[harmonic transition-state theory on RPBE//rev-vdW-DF2] the reaction CH3CH(CH2)OH* → CH3CH(CH)OH* + H* on Rh(111): log10 k_fwd (s⁻¹) at 200 °C = 8.0, log10 k_fwd (s⁻¹) at 300 °C = 8.8, log10 k_fwd (s⁻¹) at 400 °C = 9.4, log10 of the reverse rate constant in s⁻¹ at 300 °C, per site at unit coverages = 7.9